Compound & Space group & System & Functional & Result \\
\hline
MoSi & P213 & - & DFT-r2SCAN & D(E) averaged from about 0.2 eV below to about 0.2 eV above E$_{F}$ 0.637 states/eV per atom \\
1T-TiSe$_{2}$ & - & (0001) biaxial strain, ε$_{∥}$ = -3.6% & DFT-PBEsol & D(E) averaged from about 0.4 eV below to about 0.4 eV above E$_{F}$ 0.360 states/eV per atom \\
In$_{2}$TeS & - & 2D sheet & DFT-PBEsol & calculated band-gap energy 1.3 eV \\
Ga2InP2As & Imm2 & (010) surface, 12.0 Å film & DFT (LDA) & CBM depth below vacuum 4.6 eV \\